At the r2SCAN+rVV10 level, antipolar ZrO2, orthorhombic, SG 61 (Pbca) (in-plane lattice fixed to the polar phase's (011) plane at +3% biaxial strain, most stable orientation of this phase) shows an effective coordination of Zr atoms of 6.8, an average bond length of Zr of 2.172 Å, an effective coordination of O atoms of 3.4 and an average bond length of O of 2.170 Å.